DFT results

At the DFT-r2SCAN level, P6_3mc GaN with a substitutional Hg_Ga concentration of 6.1×10²⁰ cm⁻³ (1.39% of Ga sites) (ordered array of charge-neutral dopants, undoped r2SCAN cell parameters, dopant point group 3m) (remark: not checked against measurements) shows an average distance from Hg to its nearest neighbors of 2.212 Å, a minimum nearest-neighbor bond length d_min of Hg of 2.183 Å, a longest Hg nearest-neighbor bond length of 2.221 Å, a distance of Hg from the ideal lattice position of 0.06 Å, a mag. moment/dopant of 0.98 Bohr magnetons and a mean undoped-host bond length at the substitution site of 1.948 Å.